First-principles data

According to HSE12s+SOC, TiRh2Si(100) (No. 139) (5.9 Å thick film) (remark: doubtful) has an E_vac − EF of 4.20 eV.